Calculations on the reaction AlMe3 → AlMe2* + Me* (dissociative adsorption) on bare α-Al2O3(0001) (lateral cell size 1.37 nm²) with rev-vdW-DF2//r²SCAN+rVV10 (remark: not checked against measurements) yield an energy of adsorption of the unreacted species (exothermic taken as negative) of -3.65 eV and a reaction energy (from the separated reactants to the product, at the best site found) of -3.80 eV.

Calculations on Si-N bond breaking by H2O (H3PO4-assisted, aqueous, Si3N4 cluster model Si(OH)2F-NHSiH3) (3 extra explicit H2O, [etchant] = 1 M, associative pathway) with ωB97M-V/SMD//B3LYP-D4 (remark: this method missed its lab check) yield a ΔG(separated reactants → reactant complex) at 25 °C of 29.4 kJ/mol, a ΔG_TS1 relative to the sum of the isolated reactants (Si–O bond making, T = 25 °C) of 36.8 kJ/mol, a Gibbs free energy of the first intermediate (adduct) relative to the separated reactants at 25 °C of 36.7 kJ/mol, a TS2 free energy referenced to the free reactants (H-transfer step, T = 25 °C) of 44.4 kJ/mol, a second-intermediate free energy referenced to the free reactants (adduct, 25 °C) of 38.3 kJ/mol and a Gibbs energy of the third reaction intermediate (adduct) minus the summed Gibbs energies of the individual reactants at 25 °C of 9.3 kJ/mol.